DFT results

| Crystal | Case | Functional | Remark | Result |
|---|---|---|---|---|
| amorphous In2O3 | O atom (neighbours In at 2.12 Å (which has 4 O), In at 2.14 Å (5 O), In at 2.17 Å (6 O)), defect-free, quenched sample 3, 1 eV broadening, energy scale calibrated to ZnO's measured peak | LAK with a full core hole on r2SCAN geometries | not checked against measurements; a learned potential made the glass | O K-edge XANES peak height (absolute cross section, peak 1 of 4) 0.82 Mb; O K-edge XAS peak cross-section (peak 2 of 4) 0.79 Mb; O K-edge absorption cross section at the 3rd of 4 peaks 0.66 Mb; peak absorption cross section σ_peak at the oxygen K edge (4th peak out of 4) 0.33 Mb |
| amorphous InGaZnO4 | O atom (neighbours Ga at 1.88 Å (which has 4 O), Zn at 1.95 Å (4 O), Ga at 1.98 Å (4 O), Zn at 2.26 Å (5 O)), defect-free, quenched sample 5, 1 eV broadening, energy scale calibrated to ZnO's measured peak | LAK with a full core hole on r2SCAN geometries | not checked against measurements; a learned potential made the glass | O K-edge XANES peak height (absolute cross section, peak 1 of 2) 1.24 Mb; O K-edge XAS peak cross-section (peak 2 of 2) 1.24 Mb |
| amorphous 1:1:2 indium-gallium-zinc oxide | O atom (of a hydroxyl; neighbours Zn at 2.13 Å (which has 4 O), In at 2.17 Å (5 O), In at 2.39 Å (5 O); H at 1.018 Å; 1.02 Å from the defect) at interstitial H (charge +1; as a hydroxyl; nearest metals In at 2.5 Å, Zn at 2.5 Å, In at 2.7 Å, In at 2.7 Å and Zn at 2.7 Å), spectrum broadened by 1 eV, photon energies calibrated using the experimental ZnO peak | r2SCAN with half a core hole | not checked against measurements; a learned potential made the glass | O K-edge XANES peak height (absolute cross section, peak 1 of 3) 0.98 Mb; O K-edge XAS peak cross-section (peak 2 of 3) 1.46 Mb; O K-edge absorption cross section at the 3rd of 3 peaks 0.47 Mb |
| amorphous indium-gallium oxide (1:1 In:Ga) | O atom (neighbours Ga at 1.88 Å (which has 4 O), In at 2.21 Å (6 O), In at 2.22 Å (6 O), In at 2.36 Å (6 O)), quenched structure 3, no defects, broadening of 1 eV, energy axis shifted so the ZnO peak matches experiment | LAK with a full core hole on r2SCAN geometries | not checked against measurements; a learned potential made the glass | O K-edge XANES peak height (absolute cross section, peak 1 of 2) 1.54 Mb; O K-edge XAS peak cross-section (peak 2 of 2) 0.80 Mb |
| amorphous indium-zinc oxide (1:3 In:Zn) | O atom (neighbours Zn at 1.96 Å (which has 4 O), Zn at 1.97 Å (4 O), Zn at 2.04 Å (4 O), In at 2.10 Å (6 O)), quenched structure 3, no defects, broadening of 1 eV, energy axis shifted so the ZnO peak matches experiment | r2SCAN with half a core hole | not checked against measurements; a learned potential made the glass | O K-edge XANES peak height (absolute cross section, peak 1 of 2) 0.76 Mb; O K-edge XAS peak cross-section (peak 2 of 2) 1.10 Mb |
| amorphous In-Ga-Zn oxide (In:Ga:Zn = 4:2:3) | O atom (of a hydroxyl; neighbours Zn at 2.02 Å (which has 4 O), In at 2.21 Å (6 O), Zn at 2.26 Å (5 O); H at 0.970 Å; 0.97 Å from the defect) at interstitial H (charge +1; as a hydroxyl; nearest metals Zn at 2.5 Å, Zn at 2.7 Å, Zn at 2.8 Å, In at 2.9 Å and Ga at 3.6 Å), 1 eV broadening, energy scale calibrated to ZnO's measured peak | r2SCAN with half a core hole | not checked against measurements; a learned potential made the glass | O K-edge XANES peak height (absolute cross section, peak 1 of 4) 1.09 Mb; O K-edge XAS peak cross-section (peak 2 of 4) 1.11 Mb; O K-edge absorption cross section at the 3rd of 4 peaks 0.56 Mb; peak absorption cross section σ_peak at the oxygen K edge (4th peak out of 4) 0.57 Mb |
| amorphous In-Ga-Zn oxide (In:Ga:Zn = 5:1:3) | O atom (neighbours Zn at 1.88 Å (which has 4 O), Ga at 1.90 Å (4 O), Zn at 1.96 Å (4 O), Zn at 2.04 Å (4 O)), defect-free, quenched sample 2, 1 eV broadening, energy scale calibrated to ZnO's measured peak | LAK with a full core hole on r2SCAN geometries | not checked against measurements; a learned potential made the glass | O K-edge XANES peak height (absolute cross section, peak 1 of 3) 1.28 Mb; O K-edge XAS peak cross-section (peak 2 of 3) 0.47 Mb; O K-edge absorption cross section at the 3rd of 3 peaks 0.38 Mb |
| amorphous 3:1:1 indium-gallium-zinc oxide | O atom (neighbours In at 2.09 Å (which has 5 O), In at 2.17 Å (5 O), In at 2.19 Å (5 O); 2.44 Å from the defect) at an O vacancy (charge +2; the missing O was bonded to 4 In; nearest metals In at 2.3 Å, In at 2.4 Å, In at 2.5 Å, In at 2.6 Å and In at 3.6 Å), spectrum broadened by 1 eV, photon energies calibrated using the experimental ZnO peak | r2SCAN with a full core hole | not checked against measurements; a learned potential made the glass | O K-edge XANES peak height (absolute cross section, peak 1 of 3) 0.93 Mb; O K-edge XAS peak cross-section (peak 2 of 3) 0.96 Mb; O K-edge absorption cross section at the 3rd of 3 peaks 0.39 Mb |